GaSBr in Pmmn, orthorhombic, Br-site Te (Te_Br), 1 in 8 / HSE06@PBE / calculated HOMO-LUMO energy gap ΔE_HL: 1.083 eV / net spin magnetic moment per cell: 1 μ_B / largest local magnetic moment (spin contribution): 0.338 μ_B
ordered Sc0.25Ga0.25Al0.5N in Pm, monoclinic, neutral interstitial H atom (H_i), under +3% of biaxial strain in the (010) plane ({11-20} on the underlying hexagonal axes), 32-atom cell, from the pure elements / PBEsol / ΔE_f: 1.6 eV
Ru2Co3Si5 in P4/mmm, tetragonal, (110) surface, 6.1 Å film / PBE / E_vac − E_F: 4.7 eV
NbMoAl10 in R-3, neutral Al-on-Mo antisite, 48-atom cell / PBE / average outward breathing displacement of the defect's nearest neighbours: 0.059 Å / largest atomic shift in the host crystal: 0.101 Å
PbSn in R-3m, rhombohedral, (11-20) surface, 10.2 Å film / PBEsol / specific surface energy: 0.4 J/m2
In4GaBAl2Sb8 in Cm, monoclinic / MACE-MPA-0 (machine-learned potential) / compression modulus: 45 GPa
MgLiBi in F-43m, cubic, (110) surface, 6.9 Å film / PBEsol / ⟨d_NN⟩: 2.746 Å / film thickness (nucleus to nucleus): 6.628 Å / minimum nearest-neighbour distance: 2.670 Å
ordered Sn0.5Ge0.5Se in R3m, rhombohedral / PBE / lattice parameter a: 4.116 Å / unit cell dimension c: 20.98 Å / D_calc: 5.653 g cm⁻³ / ⟨d_NN⟩: 2.798 Å / minimum nearest-neighbour distance: 2.733 Å